Simulation summary

According to HSE06, Ba<sub>3</sub>CaP<sub>2</sub>Cl<sub>2</sub> (Cm) has a calculated band gap of 1.91 eV.
According to r2SCAN+rVV10, CsHI<sub>3</sub> (P-1) has a calculated band gap of 2.06 eV.
At the HSE06 level, Sn<sub>2</sub>(SO<sub>4</sub>)<sub>3</sub> (R-3) shows a calculated band gap of 4.65 eV.
According to HSE06, ordered Ge<sub>0.3125</sub>Si<sub>0.6875</sub> (Cm) has a calculated band gap of 1.05 eV.
At the HSE06 level, SbNH<sub>3</sub>F<sub>6</sub> (C2/c) shows a calculated band gap of 7.48 eV.
According to r2SCAN+rVV10, C<sub>7</sub>H<sub>3</sub>N<sub>4</sub>I (P2<sub>1</sub>) has a calculated band gap of 2.76 eV.
At the r²SCAN level, Cs3EuSb2O6 (P-3m1) shows a calculated band gap of 0.46 eV.
At the HSE06 level, Ca2AgRh3O8 (R3m) shows a calculated band gap of 0.84 eV.